Simulation summary

Calculations on an O atom (neighbours Ga at 1.87 Å (which has 4 O), Ga at 1.91 Å (4 O), Ga at 1.94 Å (4 O); 2.06 Å from the defect) at an O vacancy (charge +2; the missing O was bonded to 3 Ga; nearest metals Ga at 1.9 Å, Ga at 2.0 Å, Ga at 2.1 Å, Ga at 2.7 Å and Ga at 2.9 Å) in amorphous Ga2O3 with r²SCAN with a full core hole (remark: such values missed their lab check; a learned potential made the glass) yield a defect-induced shift of the same atom's O K-edge onset of -0.41 eV and an O K-edge absorption centroid shift relative to the same atom without the defect of -0.32 eV.
With r²SCAN on HSE06 geometries, we obtain for interstitial H next to interstitial N in 4H-SiC [P63mc] (4H polytype, charge +1, spin 1/2, about Cs symmetry, nucleus: Si with 4 C at 1.84 to 1.88 Å, 2.65 Å from the atom with the most spin, mean of 2 alike) (remark: the isotropic part lacks core polarization) an isotropic part of the ²⁹Si hyperfine tensor of -48.0 MHz and a ²⁹Si anisotropic HFCC A_aniso (A∥ = A_iso + 2A_aniso) of -12.2 MHz.
Calculations on Zn and Zr co-doped wurtzite GaN (16.7% and 16.7% of cation sites, respectively) ((0001) film at +2% biaxial strain, one quasi-random Ga32Zn8Zr8N48 cell, single domain) with r²SCAN+rVV10 yield an e33 (clamped-ion) of -0.82 C/m2, an ion-relaxation contribution to e33 of 3.08 C/m2 and a C33 (clamped-ion) of 373 GPa.
With r²SCAN+rVV10, we obtain for the etch step (*O)3Si(CH3) + HF(g) + HF(g) → (*O)3SiF + CH4(g) + HF(g) (HF replacing CH3, with a second HF as the proton's relay) on a-SiO2 with a surface Si-CH3 concentration of 4.1 × 10¹⁴ cm⁻² (at the Si that starts bonded to O at 1.61, O at 1.64, O at 1.66 and C at 1.84 Å, whose 1.84 Å bond breaks, 1.45 nm² cell) (remark: may include the release of crowding strain; one patch of a glass that a learned potential made; one site of one small amorphous model) a ZPE correction to the reaction energy (separated reactants → separated products) of 0.04 eV.
With PBEsol ΔSCF on r²SCAN+rVV10 geometries, we obtain for a C atom (bonded to 3 H and Al; one of 2 alike) of intact adsorbed AlMe3 on clean (110) surface of NiAl (coverage 1.08 per nm²) (remark: not checked against measurements) a ΔEB(C 1s) relative to C bound to 3 H and Al in gaseous Me3Al, after adding the work function Φ of the adsorbate-free surface of -1.85 eV.
With PBE0-D3(BJ)//ωB97X-D3(BJ), we obtain for the reactant complex of the gas-phase reaction Al(CH3CH(CH3)O)(CH3)2 + Si(O)(OSiH3)3 → Al(CH3CH(CH2)O)(CH3)2 + Si(OH)(OSiH3)3 (doublet; second reactant: a molecular model of a non-bridging oxygen, which is an Si-O radical; surface modeled: silica) (remark: not checked against measurements) a H_rel (298 K, separated reactants as zero) of -278.7 kJ mol⁻¹.
With r²SCAN+rVV10, we obtain for CH2 on S's site in free-standing monolayer 2H-WS2 (remark: not checked against measurements) a formation energy when neutral (from graphite, H2 gas and α-S) of 2.08 eV.
With DFT (PBEsol), we obtain for V3CP [Cmcm, orthorhombic] (r2SCAN structure, axes a < c < b) a vF (Fermi-surface average) of 3.01 ×10⁵ m/s.
Calculations on the reaction SiH2* → SiH* + H* (decomposition of an adsorbed fragment; the group's H moves to a surface Si atom that is two bonds from its site) bridging the two atoms of one dimer (Si and Si) on Si0.5Ge0.5(001)-(2×1) at the Si in-plane lattice parameter (ε = −2.0%), otherwise clean (2.36 nm² cell) with r²SCAN+rVV10 (remark: one random arrangement of the alloy) yield a formed H-Si bond length in the final state (FS) of 1.49 Å.
With rev-vdW-DF2//r²SCAN+rVV10, we obtain for the reaction N-H* + Ru(EtCp)(NC4H4) → N-Ru(NC4H4)* + EtCpH (Ru(EtCp)(NC4H4) = (ethylcyclopentadienyl)(pyrrolyl)ruthenium) on amorphous Si3N4 surface with 4.3 NH2 nm⁻² and 4.3 NH nm⁻² (1.16 nm² cell) (remark: not checked against measurements; its edge-sharing tetrahedra may be unusually reactive; one patch of a glass that a learned potential made; the slab has a lower form) a reaction energy from the separated reactants to the adsorbed products of 0.84 eV.
With ωB97M-V/SMD//B3LYP-D4, we obtain for the intermediate in the aqueous oxidation of the Si-Ge bond of Si(GeH3)(OH)2-GeH3 (a cluster model of SiGe) by peracetic acid with HF (3 further explicit waters, etchant at 1 mol/L, its parts already together, multistep oxidation; at this point: adduct) a Wiberg bond index (WBI) for the Si-Ge bond to the departing group of 0.89, an IAO net charge q(Si) of the central atom of 1.15 e and an intrinsic atomic orbital (IAO) charge of the departing germanium of 0.14 e.
Calculations on the InH3⁻/InH3(py) DEA channel (gas phase, intact pyridine as the neutral fragment) (py: pyridine) with B2GP-PLYP-D3(BJ)//ωB97X-D3(BJ) (remark: not checked against measurements) yield a thermochemical reaction threshold ΔE(0 K) of 0.40 eV.
Calculations on CuNiSb2 [P-3m1, trigonal] (averaged over orientations, single crystal with fully diffuse surfaces) with r²SCAN+SOC + a Boltzmann size-effect model (remark: not checked against measurements; its bulk resistivity comes from a calculation that missed its lab check) yield a film resistivity ρ at t = 5 nm, T = 295 K of 21.8 μΩ cm, a film resistivity ρ at t = 10 nm, T = 295 K of 16.1 μΩ cm, a film resistivity ρ at t = 20 nm, T = 295 K of 12.9 μΩ cm and a film resistivity ρ at t = 50 nm, T = 295 K of 11.0 μΩ cm.
Calculations on one HCl molecule in porous OSG low-k dielectric (SiCOH) with Si:CH3 = 3:2 (represented by Si27C18O45H54) (at one cell's lowest site, centred 2.91 Å from the nearest atom of the undisturbed glass, closest contact H to O 1.86 Å, at rest) with r²SCAN+rVV10 (remark: the glass is a bond-switching model) yield a highest harmonic vibrational wavenumber of the guest in the rigid glass of 2610 cm⁻¹, a 2nd highest harmonic eigenfrequency of the guest with the glass immobilised of 520 cm⁻¹, a guest harm. vib. freq. (3rd highest, glass fixed) of 450 cm⁻¹, an ω_harm of the guest (4th highest mode, fixed host) of 100 cm⁻¹, an ω_harm of the guest (5th highest mode, fixed host) of 60 cm⁻¹ and an ω_harm of the guest (6th highest mode, fixed host) of 40 cm⁻¹.
With scalar-relativistic MP2, we obtain for a single gas-phase pair of neutral Zn and Rh atoms (lowest electronic state found, head-on collision, by centre-of-mass energy) (remark: not checked against measurements) a minimum interatomic separation R_min in a collision at 1000 eV of 0.612 Å.
With CCSD(T)//ωB97X-D3(BJ), we obtain for the Ti(SiH3)3 + SiH3 dissociation channel of the isolated Ti(SiH3)4 molecule (remark: not checked against measurements) a D_0 of 1.88 eV.
With RPBE on rescaled r²SCAN geometries, we obtain for the Va(V) (q = 0) defect in VSi2 [P6_222, hexagonal] (removed V referred to the pure element) (remark: not checked against measurements) an energy of formation of 3.01 eV.
Calculations on SiGe:C (F-43m, [C] = 1.5×10²¹ cm⁻³, 6.25% of the Si sublattice) (ordered alloy, periodic array of neutral dopants, at the undoped r2SCAN lattice, no spin-orbit coupling) with r2SCAN meta-GGA (remark: not checked against measurements) yield an Ec(L) − E_CBM in the undoped host of 0.421 eV.
With transition-state theory on r²SCAN+rVV10 with PBEsol's prefactor, we obtain for a single Co adatom on Cu(100) with 0.25 ML Mn substituted into the top layer (remark: not checked against measurements; the added element's arrangement is assumed) a hopping rate per path in the easiest direction at 25 °C of 6.5 s⁻¹, a hopping rate per path in the easiest direction at 100 °C of 1600 s⁻¹, a hopping rate per path in the easiest direction at 250 °C of 800000 s⁻¹ and a hopping rate per path in the easiest direction at 400 °C of 2.6e+07 s⁻¹.
With ωB97M-V//ωB97X-D3(BJ), we obtain for gaseous Mo(NtBu)(NH2)2 (name: diamido(tert-butylimido)molybdenum) (remark: not checked against measurements; a ground state's spin is unsure) a vertical IE of 6.19 eV, an adiabatic ionization energy of 6.16 eV and an adiabatic electron affinity (AEA) of 0.77 eV.
With rev-vdW-DF2 with HSE06 band edges, we obtain for the Si(P) defect in c-BP (with the pure elements as reservoirs) (remark: not checked against measurements) a midgap formation energy of 1.31 eV and a ground-state defect charge for EF − EV = Eg/2 of -1 e.
With rev-vdW-DF2, we obtain for the surface reaction Rh(CH2CHCH2)2_ads → Rh(CH2CHCH2)(CH2CHCH)_ads + H_ads on single-crystal Rh(211) (remark: this method puts whole depositions too far uphill) a ΔEr (each adsorbed species calculated separately) of -0.25 eV.
With vdW-DF2, we obtain for Cr(CO)6 on the bare molybdenum (110) surface (coverage 0.89 per nm², intact) a minimum C-Mo distance between adsorbate C and surface Mo of 2.19 Å.
With HSE06 hybrid DFT, we obtain for near-interface O vacancy in Al2O3/GaN(0001) (3.6 Å into the amorphous Al2O3 from interface 1, the Ga face, (0001), of GaN against Al2O3, at a site bonded to 3 Al, Fermi level at the VBM of GaN, against O2 molecules) (remark: one site in one model; a lower structure may be missing; not checked against measurements) a formation energy, charge state +2 of 0.91 eV.
With PBEsol on HSE06 geometries, we obtain for the Ni(Hf) defect in monoclinic HfO2 (charge 0, spin 1, about C1 symmetry, nucleus: O with 3 Hf at 2.03 to 2.16 Å, 4.5 Å from the atom with the most spin) (remark: the ground state is unsure; not a gapped ground state in this method) a ¹⁷O hyperfine coupling (Axx + Ayy + Azz)/3 of -1.73 MHz, a ¹⁷O dipolar hyperfine coupling T (A∥ = a_iso + 2T) of -4.15 MHz, a CQ(¹⁷O) of -1.08 MHz and a ∫(ρ↑ − ρ↓) dV over the atom's Voronoi cell of 0.051 electrons.
With r2SCAN meta-GGA, we obtain for P substituting for Al at the Σ5 (310)[001] symmetric tilt grain boundary in RuAl with the CsCl structure (one solute atom per 0.84 nm²) (remark: not checked against measurements) a ΔW_sep per solute atom (Rice-Wang), solute at the most stable site of either fracture surface, negative for embrittlement of -0.02 eV, a W_sep(segregated) − W_sep(clean), solute at the lowest-energy site on either fracture surface of 0.00 J/m² and an E_seg^FS (substitutional in bulk RuAl → lowest-energy site on either fracture surface, negative = bound) of -0.63 eV.
Calculations on the reaction Sc(acac)3* → Sc(acac)2* + acac* on Sc/Si-terminated ScSi(010) (axes c < a < b) (acac: acetylacetonate) with optB88-vdW//rev-vdW-DF2 (remark: this method puts whole depositions too far uphill; the program warned about an electronic state) yield a ΔEr (each adsorbed species calculated separately) of -0.78 eV.
Calculations on Ta adatom on freestanding h-BN (monolayer) with a four-atom pore, made by removing one N and its three neighbours, with all 6 rim atoms replaced by O (where it lands) with r²SCAN+rVV10 (remark: this method missed its lab check) yield a magnitude of z relative to the sheet midplane of 1.63 Å.
Calculations on 4H-SiC (P63mc) with Ga on 2.78% of the Si sites (1.3×10²¹ cm⁻³) (periodic array of neutral dopants, site beside 4 C (hexagonal), at the undoped r2SCAN lattice, site symmetry 3m, no spin-orbit coupling) with r2SCAN meta-GGA (remark: the same calculation in HSE06 missed its lab check; another form is close in energy, and other methods may prefer it) yield a calculated bandgap shift upon doping, measured between the host-like band edges of -0.061 eV.
Calculations on gaseous SnCl4(NHMe2) (name: tetrachloro(dimethylamine)tin) with ωB97X-D3(BJ) yield a Sn–Cl distance (center to ligand) of 2.324 Å, a Sn-N internuclear distance of 2.328 Å, a smallest angle between two Sn–Cl bonds at the same Sn atom of 95 °, a maximum Cl–Sn–Cl valence angle of 122 °, a smallest Cl–Sn–N valence angle of 84 ° and a maximum bond angle θ(Cl-Sn-N) of 179 °.
Calculations on the reaction PCl3 → PCl2* + Cl* (opening one of the surface's Si-Si bonds) on (110) face of silicon in which every outermost atom carries one hydrogen atom (1.25 nm² cell) with HSE06-D3(BJ)//r²SCAN+rVV10 (remark: not checked against measurements) yield a reaction energy from the separated reactants to the adsorbed products, with the surface annealed of -0.09 eV.
With rev-vdW-DF2//r²SCAN+rVV10, we obtain for the reaction Br(g) → Br(surface) on Br/Ru(0001) with 15.9 Br atoms nm⁻² adsorbed on the originally clean surface (0.76 nm² cell) (remark: r2SCAN+rVV10 missed its lab check; a rebuilt layer, which a real surface needn't reach) a cumulative average reaction energy up to this coverage, starting from zero of -2.33 eV.